Calculated properties

CoPt2Pd (P4/mmm) / DFT (r2SCAN) / net moment: 0.8 μB/atom
CaTiIr2Ge (I-4m2), (100) surface, 6.0 Å film / DFT (LDA) (remark: doubtful: it includes the strain energy of another functional's geometry) / surface energy: 1.6 J/m2
hexagonal intermetallic Y<sub>10</sub>In<sub>3</sub>Sn<sub>3</sub> (P-62m), Pb at the Sn position, 1 in 6 / DFT (r2SCAN) / lattice constant a: 8.970 Å / lattice constant c: 6.701 Å / mean distance from the doped site to its 11 nearest neighbours: 3.406 Å / change in volume per atom: 0.221 %
orthorhombic CdHgOSe(100) (Pca2<sub>1</sub>), 10.0 Å film / DFT (LDA) / ionization energy: 5.6 eV
Sc2IrAl (P4/mmm) / hybrid DFT (HSE06) (remark: doubtful: the k-mesh, or the interpolation on it, may be too coarse) / density of states within about 0.2 eV of the Fermi level: 0.279 states/eV per atom
tetragonal intermetallic YZnIn<sub>2</sub> (P4/mmm), neutral Y antisite on the In site, 32-atom cell, from the pure elements / DFT-PBEsol / defect formation energy: 0.7 eV
monoclinic Sr<sub>2</sub>FeNbO<sub>6</sub> (strontium iron niobium oxide) (P2<sub>1</sub>/c), neutral Sr antisite on the Nb site, 40-atom cell / DFT-PBEsol (remark: not the ground state) / mean outward shift of the defect site's first shell of neighbours: 0.310 Å / largest shift of a host atom: 0.330 Å
Hf3TiO8 (P-43m), P substituting for O (3-fold site), 1 in 16 / WC (remark: doubtful: it includes the strain energy of another functional's geometry) / substitution energy: 8.5 eV
monoclinic intermetallic FePt<sub>2</sub>Ni<sub>8</sub>(100) (C2/m), 6.2 Å film / hybrid DFT (HSE06) (remark: doubtful: it includes the strain energy of another functional's geometry) / surface energy: 1.8 J/m2
In3Sn (P4/mmm), Ga substituting for Sn, 1 in 8 / DFT-PBEsol (remark: doubtful) / density of states within about 0.4 eV of the Fermi level: 0.458 states/eV per atom
Zr2CoNi3Si4 (P-4m2), neutral Ni vacancy (4-fold site), 40-atom cell, from the pure elements / DFT (r2SCAN) (remark: doubtful) / defect formation energy: 2.2 eV
LaIrO4 (P21/c), (001) surface, 11.1 Å film / DFT (r2SCAN) / work function: 4.3 eV
orthorhombic intermetallic ScNiGa<sub>2</sub>(001) (Cmcm), 12.8 Å film / hybrid DFT (HSE06) / density of states within about 0.2 eV of the Fermi level: 0.386 states/eV per atom
orthorhombic Cu<sub>2</sub>GeS<sub>3</sub> (Imm2), Na at the Cu position, 25% Na / DFT (r2SCAN) / density of states within about 0.4 eV of the Fermi level: 0.108 states/eV per atom
tetragonal intermetallic YHf<sub>5</sub>In<sub>8</sub> (P4/mbm), far pair / MS-PBEl (remark: doubtful: it includes the strain energy of another functional's geometry) / interaction energy of the pair (negative for attraction): 0.033 eV
hexagonal intermetallic Mg<sub>12</sub>Zn<sub>2</sub>In<sub>3</sub>Ga (P-6) / SevenNet-0 (machine-learned potential) / volume: 22 Å³/atom
Sr2CdO3 (P-3m1), (10-10) surface, 15.4 Å film / DFT (LDA) (remark: doubtful: the cells may differ in a second way, such as a distortion that only some of them made, so their differences needn't come from the stated change) / computed band gap: 1.3 eV
orthorhombic TiW<sub>2</sub>NbO<sub>8</sub> (titanium tungsten niobium oxide) (Imm2), (010) facet, 10.3 Å film / DFT-PBEsol / surface energy: 1.2 J/m2
rhombohedral ordered MgSe<sub>0.25</sub>Te<sub>0.75</sub>(11-20) (R3m), 8.9 Å film / DFT-PBEsol / ionization energy: 5.9 eV
orthorhombic BaIrAs<sub>2</sub> (barium iridium arsenide) (Cmcm), (001) facet, 6.8 Å film / DFT (r2SCAN) / mean distance to the nearest neighbour: 2.688 Å / distance between the film's outermost nuclei: 4.685 Å / shortest distance between two atoms: 2.412 Å
TaSiC2 (R3m), neutral Ta vacancy, 28-atom cell / DFT (r2SCAN) (remark: doubtful: the average over energy may be far from the value at the Fermi level itself, and can even change the other way) / density of states within about 0.4 eV of the Fermi level: 0.235 states/eV per atom
monoclinic LiSr<sub>2</sub>Fe<sub>2</sub>N<sub>3</sub> (lithium strontium iron nitride) (C2/c), neutral Fe antisite on the Sr site, 32-atom cell / SOGGA / density of states within about 0.4 eV of the Fermi level: 0.403 states/eV per atom / spin polarisation near the Fermi level: -9.37 % / net spin moment of the cell: 2.41 μB / largest spin moment on one atom: 2.341 μB
monoclinic In<sub>3</sub>Al<sub>2</sub>P<sub>3</sub>Sb<sub>2</sub>(010) (Cm), 8.4 Å film / hybrid DFT (HSE06) / mean distance to the nearest neighbour: 2.482 Å / distance between the film's outermost nuclei: 7.580 Å / shortest distance between two atoms: 2.325 Å
BaCF (C2/m), Si substituting for C, 1 in 8 / WC / computed widest gap near the Fermi level: 2.451 eV / computed gap between filled and empty levels: 2.451 eV